Simulation summary

rev-vdW-DF2 on r2SCAN+rVV10 geometries gives one Ti atom on free-standing pristine monolayer 1H-WSe2, at 6% biaxial tension (remark: not checked against measurements; may not be converged; the highest hop lies on one face, not in the crossing; assumes that the spin changes freely) an Eb for penetration through the sheet, from the most stable site of 3.12 eV.
r2SCAN+rVV10 predicts that a free-standing (10-10) film of 6 cation layers cut from wurtzite (P63mc) ZnO (in-plane lattice relaxed, with areas as cut, bare) (remark: not checked against measurements) has a surface energy (mean of both faces) of 1.28 J m⁻², an energy relative to bulk wurtzite (P63mc) of 223.7 meV per cation and a vacuum-level difference ΔE_vac between the two sides (absolute value) of 0.00 eV.
r2SCAN-D4//ωB97X-D3(BJ) predicts that gas-phase H2O⁺ formation via e⁻ + InCl(OH2) → InCl + H2O⁺ + 2e⁻ (remark: not checked against measurements) has a 0 K thermochemical threshold energy of 12.75 eV.
PBEsol gives a single W adatom on Ru(0001) with Ta in a quarter of its top layer (remark: the same calculation in r2SCAN+rVV10 missed its lab check on metal adatoms; the added element's arrangement is assumed) an Eb of the adatom relative to the free atom (negative = bound) of -8.138 eV.
RPBE gives Ti substituting for Al at the Σ3 (111)[1-10] symmetric tilt grain boundary in CsCl-type RuAl (one solute atom per 0.62 nm²) (remark: not checked against measurements) a segregation energy at the most stable site, relative to a substitutional site in bulk RuAl (negative = favorable segregation) of 0.24 eV.
PBEsol ΔSCF on r2SCAN geometries predicts that an O atom (bonded to 3 Mo at 2.00 to 2.10 Å; 1.2 Å outside the electrode's outer plane) in a stack of amorphous SiO2 layer between (110)-oriented molybdenum electrodes with an additional 1.8 oxygen atoms per square nanometre (remark: atoms' shifts narrowly missed their lab check; one small model of the interface; the stack has a lower, rebuilt form; the shift's zero is unsure by a few tenths of an eV) has an EB − ⟨EB⟩ for O 1s (average taken in amorphous SiO2, 3–5.5 Å from the metal) of -1.93 eV, an O 1s ΔBE (initial state only, vs. the a-SiO2 average taken 3–5.5 Å from the metal) of 0.42 eV and a screening contribution to the O 1s binding energy shift relative to the average at 3–5.5 Å from the metal in amorphous SiO2 of -2.35 eV.
LC-ωPBE-D3(BJ)/SMD//B3LYP-D4 predicts that aqueous-phase Si–O bond scission in the SiO2 model cluster Si(OH)2F-OSiH3 by H2O with the assistance of ethylenediamine (EDA) (with 3 extra explicit water molecules and 1 M etchant, via an associative route) (remark: this method missed its lab check) has a ΔG‡(25 °C, largest rise from reactants or any earlier minimum) of 44.6 kJ mol⁻¹ and a log10(k_Eyring/s⁻¹) per bond at 25 °C with 1 mol/L etchant of 5.0.
HSE06 predicts that germanium-site nickel in rutile germanium(IV) oxide (P4_2/mnm) (ground-state configuration in each charge state) (remark: not checked against measurements) has a relaxation volume of the defect with charge -2, electron chemical potential at the VBM of 6.6 Å^3 and an Ω_rel for q = -2 with EF at the conduction-band minimum of -10.3 Å^3.